First-principles data

vdW-DF-C09 run on orthorhombic Ba2CdP2 in Cmc2_1, (100) surface plane, 8.9 Å film (remark: doubtful: it includes the strain energy of another functional's geometry) finished: surface energy σ = 1.02 J/m^2
PBEsol run on trigonal Zr8Al2C3N3 in P-3m1, P on the C site (site 1 of 2), 1 in 9 finished: DOS within ~0.4 eV of EF = 0.303 states/eV per atom